Computed values

formula & symmetry & case & method & remark & result \\
\hline
RbPtO₆I (112̄0) surface & P312, No. 149 & 5.2 Å film & vdW-DF2 & - & calculated Eg 1.19 eV \\
HfPd₆Zn₅ (010) surface & Cmmm, No. 65 & 6.0 Å film & rev-vdW-DF2 & - & calculated Eg 0.00 eV \\
NbRh₅In₄ (110) surface & P4/mmm, No. 123 & 8.6 Å film & HISS & - & calculated Eg 0.00 eV \\
Y₄ScS₅ & I4/mmm, No. 139 & neutral S-site vacancy (next to 1 Sc and 5 Y), 50-atom cell, from the pure elements & HSE06 hybrid DFT & doubtful: it includes the strain energy of another functional's geometry & E_f 4.19 eV \\
Ge2Si5C & P3m1 & neutral Ge-on-Si antisite (site 2 of 5), 32-atom cell, from the pure elements & BEEF-vdW & doubtful: it includes the strain energy of another functional's geometry & E_f 0.19 eV \\
Sn₂GeSiO₈ & Imm2, No. 44 & - & DFT (PBEsol) & without LO-TO splitting & top zone-centre optical mode 825 cm-1 \\
Y₂AlGaO₆ & P2₁/c, No. 14 & - & MACE-MPA-0+D3(BJ) (machine-learned potential) & - & formation energy -3.26 eV/atom \\
YZrGe & P4/nmm & (100) surface, 16.5 Å film & vdW-DF-cx & - & vacuum work function 2.82 eV \\
Pb₂SnSTe₂ (112̄0) surface & P3m1, No. 156 & 8.8 Å film & HISS & - & calculated Eg 1.59 eV \\
Nb₂MnSi₂ & P4/mbm, No. 127 & - & BEEF-vdW & not the ground state & calculated Eg 0.00 eV \\
BaPt & P63/mmc & Al substituting for Pt, 12.5% Al & DFT (PBEsol) & - & calculated energy gap between occupied and unoccupied states 0.000 eV \\
CsCl₂ (010) surface & C2/m, No. 12 & 7.1 Å film & DFT (PBEsol) & - & γ_surf 0.27 J/m^2 \\
Mg₂Y₃ (101) surface & P4/mmm, No. 123 & 10.9 Å film & BEEF-vdW & doubtful: it includes the strain energy of another functional's geometry & γ_surf 1.05 J/m^2 \\
Sb5Se5S2 & C2/m & - & r2SCAN meta-GGA & - & density of states within about 0.4 eV of the Fermi energy 0.293 states/eV per atom \\
AcZnAsO & P4/nmm & - & MACE-MPA-0 (machine-learned potential) & - & formation energy -1.94 eV/atom \\
Zr3Cu4Al2 & C2/m & (001) surface, 14.1 Å film & DFT (PBEsol) & - & density of states within about 0.2 eV of the Fermi energy 0.896 states/eV per atom \\